Calculated properties

compound  system  theory  new Cl–In bond length in the product [Å]
fluorinated bixbyite In2O3(111), with 3.4 F per nm²  ligand transfer F* + AlCl3 → Cl* + AlFCl2, which hands Cl to a top In atom (originally bonded to 3 O and 3 F), 1.78 nm² cell  r2SCAN+rVV10  2.62